crystal, symmetry, system, method, remark, result, measured
2H-molybdenum(IV) telluride, No. 194, -, HSE06, -, theoretical widest band gap in the vicinity of the Fermi level 1.182 eV; theoretical ε(lowest unoccupied) − ε(highest occupied) 1.182 eV, "band gap = 1.0 eV (single crystal, resistivity versus temperature)"
Ge1 Si14 Sn1, No. 216, "neutral antisite Sn on the Si sublattice (next to 3 Si and 1 Sn), 32-atom supercell", CAM-B3LYP, -, theoretical widest band gap in the vicinity of the Fermi level 3.272 eV; theoretical ε(lowest unoccupied) − ε(highest occupied) 3.272 eV, -
Cd4 Se3 Te1, No. 156, -, HSE06, -, theoretical widest band gap in the vicinity of the Fermi level 0.822 eV; theoretical ε(lowest unoccupied) − ε(highest occupied) 0.822 eV, -
GaAl5As6, P-4m2, "neutral Ga-on-Al antisite (site 2 of 3), 48-atom cell", HSE06, -, theoretical widest band gap in the vicinity of the Fermi level 2.069 eV; theoretical ε(lowest unoccupied) − ε(highest occupied) 2.069 eV, -
As4 Ba3 Si2, No. 15, "P at the As position (next to 2 Si), sublattice concentration 1/16", r2SCAN+rVV10, -, theoretical widest band gap in the vicinity of the Fermi level 1.015 eV; theoretical ε(lowest unoccupied) − ε(highest occupied) 1.015 eV, -
F2 O4 Pb2 S1, No. 15, "Se at the F position, sublattice concentration 1/8", HSE06, -, theoretical widest band gap in the vicinity of the Fermi level 2.890 eV; theoretical ε(lowest unoccupied) − ε(highest occupied) 1.461 eV; net spin magnetisation per cell 1 Bohr magnetons, -
Ga2 S1 Te1, -, "Ge at the Ga position (next to 1 Ga, 1 S and 2 Te) in a sheet, sublattice concentration 1/16", HSE06, -, theoretical widest band gap in the vicinity of the Fermi level 1.956 eV; theoretical ε(lowest unoccupied) − ε(highest occupied) 0.000 eV, -
magnesium silver gallium telluride Mg2AgGaTe4, No. 121, "Al at the Ga position, sublattice concentration 1/4", ωB97X, -, theoretical widest band gap in the vicinity of the Fermi level 6.532 eV; theoretical ε(lowest unoccupied) − ε(highest occupied) 6.532 eV, -
monoclinic diarsenic triselenide, No. 14, "Cl at the Se position (site 1 of 3), sublattice concentration 1/24", HSE06+D3(BJ), -, theoretical widest band gap in the vicinity of the Fermi level 0.952 eV; theoretical ε(lowest unoccupied) − ε(highest occupied) 0.000 eV, "undoped As2Se3 (monoclinic, P21/c): optical gap = 2.0 eV (single crystal, 10 K, direct-transition fit to absorption edge)"
indium gallium phosphide In3Ga5P8, No. 8, "Si at the Ga position (site 2 of 5), sublattice concentration 1/15", r2SCAN, "doubtful: the moment doesn't fit the electron count, so bands are partly filled on this k-mesh", theoretical widest band gap in the vicinity of the Fermi level 0.602 eV; theoretical ε(lowest unoccupied) − ε(highest occupied) 0.000 eV, -
Cl3 Li6 N1, No. 164, -, WC, -, theoretical widest band gap in the vicinity of the Fermi level 2.083 eV; theoretical ε(lowest unoccupied) − ε(highest occupied) 2.083 eV, -
potassium cadmium nitride K2CdN12, No. 12, "neutral O interstitial, 45-atom supercell", HSE06, doubtful, theoretical widest band gap in the vicinity of the Fermi level 2.018 eV, -
PbI2, -, sheet, HSE06, -, theoretical widest band gap in the vicinity of the Fermi level 3.275 eV; theoretical ε(lowest unoccupied) − ε(highest occupied) 3.275 eV, -
Bi1 I1 Mn1 Se2, No. 12, "Si at the Bi position, 25% Si-doped", HSE06, not the ground state, theoretical widest band gap in the vicinity of the Fermi level 1.510 eV; theoretical ε(lowest unoccupied) − ε(highest occupied) 1.510 eV; net spin magnetisation per cell 19 Bohr magnetons; maximum spin magnetic moment on a single atom 4.525 Bohr magnetons, -
elpasolite-type K2LiFeF6, -, -, GW (G0W0@r2SCAN), -, theoretical widest band gap in the vicinity of the Fermi level 7.366 eV; theoretical ε(lowest unoccupied) − ε(highest occupied) 7.366 eV, -
S1 Sb2 Te2, No. 160, "Bi at the Te position (6-fold site), biaxial ε∥ = +1.2% on (0001), 7.14% Bi", r2SCAN+rVV10, -, theoretical widest band gap in the vicinity of the Fermi level 0.775 eV; theoretical ε(lowest unoccupied) − ε(highest occupied) 0.000 eV, -